{"formula": "Cd6S5O", "sg": "R3", "xc": "DFT-HSE06", "E_mix (ref. CdO and CdS, both P63mc) [meV atom⁻¹]": 26.95}